{"compound": "ZrSi2", "space_group": "Cmcm", "system": "randomly distributed Si vacancies, 5.9 per 100 lattice sites, or 9% of the Si sites", "method": "r2SCAN on PBEsol geometries", "rough proportion of the projected density of states (PDOS) at the Fermi energy due to zirconium [%]": 75, "rough proportion of the projected density of states (PDOS) at the Fermi energy due to silicon [%]": 25}
{"compound": "amorphous AuAl2", "system": "melt-quenched", "method": "r2SCAN on PBEsol geometries", "remark": "a learned potential made the glass", "approximate relative weight of Au states in the projected DOS at EF [%]": 59, "approximate relative weight of Al states in the projected DOS at EF [%]": 41}
{"compound": "Al3Nb", "space_group": "I4/mmm", "system": "randomly distributed Al_Nb substitutional defects, D022 structure, 3.1 per 100 lattice sites, or 12% of the Nb sites", "method": "r2SCAN on PBEsol geometries", "rough proportion of the projected density of states (PDOS) at the Fermi energy due to aluminum [%]": 23, "rough proportion of the projected density of states (PDOS) at the Fermi energy due to niobium [%]": 77}
{"compound": "Ta", "space_group": "Im-3m", "system": "B atoms randomly occupying interstitial sites, 6.0 per 100 lattice sites", "method": "r2SCAN on PBEsol geometries", "rough proportion of the projected density of states (PDOS) at the Fermi energy due to tantalum [%]": 99, "rough proportion of the projected density of states (PDOS) at the Fermi energy due to boron [%]": 1}
{"compound": "W2N", "space_group": "I41/amd", "system": "randomly distributed Cl_N substitutional defects, 6.2 per 100 lattice sites, or 19% of the N sites", "method": "r2SCAN on PBEsol geometries", "remark": "the lattice partly rebuilt itself on relaxing; a cell changed shape, which a film might not allow; not fully relaxed", "rough proportion of the projected density of states (PDOS) at the Fermi energy due to tungsten [%]": 94, "rough proportion of the projected density of states (PDOS) at the Fermi energy due to nitrogen [%]": 5, "rough proportion of the projected density of states (PDOS) at the Fermi energy due to chlorine [%]": 1}
{"compound": "CuAl2", "space_group": "I4/mcm", "system": "randomly distributed Cu vacancies, 11.9 per 100 lattice sites, or 36% of the Cu sites", "method": "r2SCAN on PBEsol geometries", "remark": "a cell changed shape, which a film might not allow", "rough proportion of the projected density of states (PDOS) at the Fermi energy due to copper [%]": 43, "rough proportion of the projected density of states (PDOS) at the Fermi energy due to aluminum [%]": 57}
{"compound": "Al5W (amorphous)", "system": "melt-quenched", "method": "r2SCAN on PBEsol geometries", "remark": "a learned potential made the glass", "approximate relative weight of Al states in the projected DOS at EF [%]": 31, "approximate relative weight of W states in the projected DOS at EF [%]": 69}
{"compound": "IrAl", "space_group": "Pm-3m", "system": "randomly distributed Al_Ir substitutional defects, 2.8 per 100 lattice sites, or 6% of the Ir sites", "method": "r2SCAN on PBEsol geometries", "rough proportion of the projected density of states (PDOS) at the Fermi energy due to iridium [%]": 98, "rough proportion of the projected density of states (PDOS) at the Fermi energy due to aluminum [%]": 2}
{"compound": "W", "space_group": "Im-3m", "system": "B atoms randomly occupying interstitial sites, 6.0 per 100 lattice sites", "method": "r2SCAN on PBEsol geometries", "rough proportion of the projected density of states (PDOS) at the Fermi energy due to tungsten [%]": 99, "rough proportion of the projected density of states (PDOS) at the Fermi energy due to boron [%]": 1}
{"compound": "RuAl", "space_group": "Pm-3m", "system": "randomly distributed Al_Ru substitutional defects, 11.8 per 100 lattice sites, or 24% of the Ru sites", "method": "r2SCAN on PBEsol geometries", "rough proportion of the projected density of states (PDOS) at the Fermi energy due to ruthenium [%]": 93, "rough proportion of the projected density of states (PDOS) at the Fermi energy due to aluminum [%]": 7}
{"compound": "NiSi", "space_group": "Pnma", "system": "N atoms randomly occupying interstitial sites, 3.1 per 100 lattice sites", "method": "r2SCAN on PBEsol geometries", "remark": "a cell changed shape, which a film might not allow", "rough proportion of the projected density of states (PDOS) at the Fermi energy due to nickel [%]": 81, "rough proportion of the projected density of states (PDOS) at the Fermi energy due to silicon [%]": 17, "rough proportion of the projected density of states (PDOS) at the Fermi energy due to nitrogen [%]": 2}
{"compound": "Al3Lu", "space_group": "Pm-3m", "system": "disorder due to antisite defects, long-range order parameter 0.00, where 1 is ordered and 0 random", "method": "r2SCAN on PBEsol geometries", "remark": "the lattice partly rebuilt itself on relaxing; a cell changed shape, which a film might not allow", "rough proportion of the projected density of states (PDOS) at the Fermi energy due to lutetium [%]": 69, "rough proportion of the projected density of states (PDOS) at the Fermi energy due to aluminum [%]": 31}
{"compound": "Mo", "space_group": "Im-3m", "system": "randomly distributed Al_Mo substitutional defects, 3.0 per 100 lattice sites", "method": "r2SCAN on PBEsol geometries", "rough proportion of the projected density of states (PDOS) at the Fermi energy due to molybdenum [%]": 100, "rough proportion of the projected density of states (PDOS) at the Fermi energy due to aluminum [%]": 0.0}
{"compound": "TaN", "space_group": "Fm-3m", "system": "randomly placed O atoms on N sites, 2.9 per 100 lattice sites, or 6% of the N sites", "method": "r2SCAN on PBEsol geometries", "remark": "the perfect host distorts too", "rough proportion of the projected density of states (PDOS) at the Fermi energy due to tantalum [%]": 88, "rough proportion of the projected density of states (PDOS) at the Fermi energy due to nitrogen [%]": 12, "rough proportion of the projected density of states (PDOS) at the Fermi energy due to oxygen [%]": 1}
{"compound": "MoSi2", "space_group": "I4/mmm", "system": "randomly placed Si vacancies, 5.8 per 100 lattice sites, or 9% of the Si sites", "method": "r2SCAN on PBEsol geometries", "rough proportion of the projected density of states (PDOS) at the Fermi energy due to molybdenum [%]": 94, "rough proportion of the projected density of states (PDOS) at the Fermi energy due to silicon [%]": 6}
{"compound": "RhAl", "space_group": "Pm-3m", "system": "randomly distributed Ru_Rh substitutional defects, 6.1 per 100 lattice sites, or 12% of the Rh sites", "method": "r2SCAN on PBEsol geometries", "rough proportion of the projected density of states (PDOS) at the Fermi energy due to rhodium [%]": 85, "rough proportion of the projected density of states (PDOS) at the Fermi energy due to aluminum [%]": 3, "rough proportion of the projected density of states (PDOS) at the Fermi energy due to ruthenium [%]": 12}
{"compound": "ScSi", "space_group": "Cmcm", "system": "randomly placed Si vacancies, 6.2 per 100 lattice sites, or 12% of the Si sites", "method": "r2SCAN on PBEsol geometries", "remark": "run without spin, though such a defect may be magnetic", "rough proportion of the projected density of states (PDOS) at the Fermi energy due to scandium [%]": 90, "rough proportion of the projected density of states (PDOS) at the Fermi energy due to silicon [%]": 10}
{"compound": "Ta2Si", "space_group": "I4/mcm", "system": "randomly distributed Ta vacancies, 6.2 per 100 lattice sites, or 9% of the Ta sites", "method": "r2SCAN on PBEsol geometries", "rough proportion of the projected density of states (PDOS) at the Fermi energy due to tantalum [%]": 98, "rough proportion of the projected density of states (PDOS) at the Fermi energy due to silicon [%]": 2}
{"compound": "Ir", "space_group": "Fm-3m", "system": "H atoms randomly occupying interstitial sites, 12.0 per 100 lattice sites", "method": "r2SCAN on PBEsol geometries", "rough proportion of the projected density of states (PDOS) at the Fermi energy due to iridium [%]": 100, "rough proportion of the projected density of states (PDOS) at the Fermi energy due to hydrogen [%]": 0.0}
{"compound": "Mo3Al", "space_group": "Pm-3n", "system": "disorder due to antisite defects, long-range order parameter 0.00, where 1 is ordered and 0 random", "method": "r2SCAN on PBEsol geometries", "rough proportion of the projected density of states (PDOS) at the Fermi energy due to aluminum [%]": 1, "rough proportion of the projected density of states (PDOS) at the Fermi energy due to molybdenum [%]": 99}
{"compound": "NiSi2", "space_group": "Fm-3m", "system": "randomly placed Ge atoms on Si sites, 5.8 per 100 lattice sites, or 9% of the Si sites", "method": "r2SCAN on PBEsol geometries", "rough proportion of the projected density of states (PDOS) at the Fermi energy due to nickel [%]": 65, "rough proportion of the projected density of states (PDOS) at the Fermi energy due to silicon [%]": 30, "rough proportion of the projected density of states (PDOS) at the Fermi energy due to germanium [%]": 5}
{"compound": "Ta2N", "space_group": "P-3m1", "system": "randomly placed S atoms on N sites, 3.0 per 100 lattice sites, or 9% of the N sites", "method": "r2SCAN on PBEsol geometries", "rough proportion of the projected density of states (PDOS) at the Fermi energy due to tantalum [%]": 95, "rough proportion of the projected density of states (PDOS) at the Fermi energy due to nitrogen [%]": 4, "rough proportion of the projected density of states (PDOS) at the Fermi energy due to sulfur [%]": 0.0}
{"compound": "Ni2Si", "space_group": "Pnma", "system": "randomly distributed Si vacancies, 3.1 per 100 lattice sites, or 9% of the Si sites", "method": "r2SCAN on PBEsol geometries", "rough proportion of the projected density of states (PDOS) at the Fermi energy due to silicon [%]": 6, "rough proportion of the projected density of states (PDOS) at the Fermi energy due to nickel [%]": 94}
{"compound": "WC", "space_group": "P-6m2", "system": "randomly distributed Si_W substitutional defects, 5.9 per 100 lattice sites, or 12% of the W sites", "method": "r2SCAN on PBEsol geometries", "remark": "some light atoms bonded to each other", "rough proportion of the projected density of states (PDOS) at the Fermi energy due to tungsten [%]": 82, "rough proportion of the projected density of states (PDOS) at the Fermi energy due to carbon [%]": 18, "rough proportion of the projected density of states (PDOS) at the Fermi energy due to silicon [%]": 1}
{"compound": "Al", "space_group": "Fm-3m", "system": "H atoms randomly occupying interstitial sites, 2.9 per 100 lattice sites", "method": "r2SCAN on PBEsol geometries", "rough proportion of the projected density of states (PDOS) at the Fermi energy due to aluminum [%]": 100, "rough proportion of the projected density of states (PDOS) at the Fermi energy due to hydrogen [%]": 0.0}
{"compound": "WSi2", "space_group": "I4/mmm", "system": "randomly distributed B_Si substitutional defects, 5.8 per 100 lattice sites, or 9% of the Si sites", "method": "r2SCAN on PBEsol geometries", "rough proportion of the projected density of states (PDOS) at the Fermi energy due to tungsten [%]": 94, "rough proportion of the projected density of states (PDOS) at the Fermi energy due to silicon [%]": 5, "rough proportion of the projected density of states (PDOS) at the Fermi energy due to boron [%]": 1}
{"compound": "PtSi", "space_group": "Pnma", "system": "disorder due to antisite defects, long-range order parameter 0.76, where 1 is ordered and 0 random", "method": "r2SCAN on PBEsol geometries", "remark": "the perfect host distorts too; the lattice partly rebuilt itself on relaxing; a cell changed shape, which a film might not allow", "rough proportion of the projected density of states (PDOS) at the Fermi energy due to silicon [%]": 22, "rough proportion of the projected density of states (PDOS) at the Fermi energy due to platinum [%]": 78}
{"compound": "Al3Ti", "space_group": "I4/mmm", "system": "randomly distributed Ti_Al substitutional defects, D022 structure, 12.0 per 100 lattice sites, or 16% of the Al sites", "method": "r2SCAN on PBEsol geometries", "rough proportion of the projected density of states (PDOS) at the Fermi energy due to titanium [%]": 95, "rough proportion of the projected density of states (PDOS) at the Fermi energy due to aluminum [%]": 5}
{"compound": "Al2Ca", "space_group": "Fd-3m", "system": "randomly distributed Al vacancies, 5.9 per 100 lattice sites, or 9% of the Al sites", "method": "r2SCAN on PBEsol geometries", "rough proportion of the projected density of states (PDOS) at the Fermi energy due to calcium [%]": 48, "rough proportion of the projected density of states (PDOS) at the Fermi energy due to aluminum [%]": 52}
{"compound": "ScAl", "space_group": "Pm-3m", "system": "disorder due to antisite defects, long-range order parameter 0.75, where 1 is ordered and 0 random", "method": "r2SCAN on PBEsol geometries", "remark": "run without spin, though such a defect may be magnetic", "rough proportion of the projected density of states (PDOS) at the Fermi energy due to scandium [%]": 94, "rough proportion of the projected density of states (PDOS) at the Fermi energy due to aluminum [%]": 6}
{"compound": "Mo3Si", "space_group": "Pm-3n", "system": "randomly placed Si atoms on Mo sites, 12.0 per 100 lattice sites, or 16% of the Mo sites", "method": "r2SCAN on PBEsol geometries", "rough proportion of the projected density of states (PDOS) at the Fermi energy due to silicon [%]": 5, "rough proportion of the projected density of states (PDOS) at the Fermi energy due to molybdenum [%]": 95}
{"compound": "Al2Ti", "space_group": "Cmmm", "system": "randomly distributed Al_Ti substitutional defects, 6.2 per 100 lattice sites, or 19% of the Ti sites", "method": "r2SCAN on PBEsol geometries", "rough proportion of the projected density of states (PDOS) at the Fermi energy due to titanium [%]": 85, "rough proportion of the projected density of states (PDOS) at the Fermi energy due to aluminum [%]": 15}